ordered Sn0.5Ge0.5Se2 (space group C2/m)
functional: r2SCAN+rVV10
onset of strong absorption (10 per μm): 2.229 eV
reflectance at 589 nm: 32.46 %
refractive index at 589 nm: 3.609
extinction coefficient at 589 nm: 0.364
refractive index at 193 nm: 1.633
extinction coefficient at 193 nm: 2.852

LaFeIrSi2 (space group I-4m2)
functional: r²SCAN
lattice constant a: 4.104 Å
lattice constant c: 10.11 Å
density: 8.640 g/cm³
mean distance to the nearest neighbour: 2.523 Å

Ag3AuZn (space group C2/c)
functional: PET-OMat-S (machine-learned potential)
bulk modulus: 94 GPa

LaBiO3 (space group P-3m1), on the lattice of YBiO3
functional: PBEsol
hole mass (harmonic mean over directions): 2.559 m_e